With DFT (r2SCAN), we obtain for a Zn atom (bonded to 4 O; 2.25 Å from the defect) at an O vacancy holding one H (charge -1; as H on metal; the missing O was bonded to 3 In and 1 Ga; nearest metals Ga at 1.6 Å, In at 2.2 Å, In at 2.4 Å, In at 2.5 Å and Ga at 3.4 Å) in amorphous 2:1:2 indium-gallium-zinc oxide (remark: not checked against measurements; a learned potential made the glass; the structure isn't a minimum in HSE06; it may ionize in a larger cell; metals trap two of the electrons, and in HSE06 such forms are almost never as stable as charge +1; without the cell's charged background, about 0.2 eV higher per unit of positive charge; with the core hole its sign may differ) an initial-state Zn 1s core-level shift (CLS) from the mean Zn binding energy in the defect-free film of 0.11 eV and a Zn 1s binding energy shift without final-state effects, relative to the same atom in the absence of the defect of 0.00 eV.
Calculations on gaseous CoCl2(PH3)⁺ (quintet, cation of: dichloro(phosphine)cobalt) with PBE0-D3(BJ)//ωB97X-D3(BJ) (remark: a ground state's spin is unsure) yield an E_el(S = 1) − E_el(S = 2) of 0.07 eV.
With r²SCAN+rVV10//rev-vdW-DF2, we obtain for CH2N(ads) → CH2(ads) + N(ads) on Si-terminated C54-phase TiSi2(111) (remark: the same calculation in rev-vdW-DF2 missed its lab check) a transition-state energy relative to the adsorbed reactant of 0.90 eV.
With RPBE//rev-vdW-DF2, we obtain for SiCl3OCH(CH2N(CH3)2)(CH3)* → SiCl3* + dmap* on the Ni/Si-terminated NiSi(111) surface (dmap: 1-dimethylamino-2-propoxide) (remark: not checked against measurements) a reaction energy relative to isolated adsorbed species, without coadsorbate interactions of -0.75 eV.
Calculations on a free-standing HfO2 slab (parent phase: polar orthorhombic Pca21, orientation: (011), cation layers: 8) (1 N on O sites at the positive face and as many added H⁺ at the negative face per 37 Å² cell, polar c axis) with one-shot HSE06 on r²SCAN+rVV10 orbitals and geometries (remark: not checked against measurements; sensitive to the arrangement of H; the k-mesh can miss a band edge) yield an ionization energy at the positive polar face of 6.61 eV, an ionization potential (IP) of the negative polar face of 6.32 eV, an electron affinity of the positive polar surface of 1.53 eV, a P− surface electron affinity of 1.23 eV and a calculated band gap (counting any surface states) of 5.08 eV.
Calculations on gaseous Cu(acac)(NCMe)⁺ (doublet, cation of: (acetonitrile)(acetylacetonato)copper) with ωB97X-D3(BJ) yield a Hirshfeld charge q(Cu) of 0.73 e, a Hirshfeld charge of the acetylacetonate ligand of -0.02 e, a Hirshfeld charge on the acetonitrile ligand of 0.28 e, a Hirshfeld spin population on the Cu atom of 0.63, a Hirshfeld spin population on the acetylacetonato ligand of 0.35 and a Hirshfeld spin population on the acetonitrile ligand of 0.02.
Calculations on Mn at the Rh(111)/TaN(0001) coincidence interface with Ta-terminated WC-type TaN (solute substitution for Rh at a distance of 3.3 Å from the interface plane, one solute per 1.00 nm², 16:13 surface-cell coincidence, 13.9° rotation, strain on TaN 1.5% and 1.5%) with DFT (r2SCAN) (remark: not checked against measurements; an idealized interface, with no sites tried inside the TaN) yield a segregation energy ΔE_seg from a bulk Rh substitutional site (negative if bound) of 0.02 eV.
Calculations on a free-standing 1.09 nm thick (110) film of Ir (Fm-3m) (8 atomic layers, with 9.5 F atoms/nm² adsorbed in an ordered layer on the top face) with PBEsol on rescaled r²SCAN geometries (remark: this method missed its lab check on elements' work functions) yield an electron work function W, mean of the top and bottom sides of 6.17 eV.